Calculated properties

Q: What does RPBE//rev-vdW-DF2 give for the reaction Ru(EtCp)(dmpd)* → Ru(CH3C(CH)CHC(CH2)CH3)(EtCp)* + H* on Ru(0001) precovered with 3.8 NH per nm² (1.59 nm² cell, dmpd: 2,4-dimethylpentadienyl)?
A: The transition-state destabilisation relative to the clean surface, both energies referenced to the gas (positive = less stable) is 0.97 eV.

Q: What does optB88-vdW//rev-vdW-DF2 give for dissociation of adsorbed C$_{2}$H$_{2}$ into 2 adsorbed CH on Ir(111) at a Zn precoverage of 15.5 nm⁻² (1.03 nm² cell) (remark: the same calculation in rev-vdW-DF2 missed its lab check on clean surfaces' barriers; the saddle has no imaginary mode on a rigid slab; the clean surface's value is doubtful)?
A: The transition-state destabilisation relative to the clean surface, both energies referenced to the gas (positive = less stable) is 3.69 eV.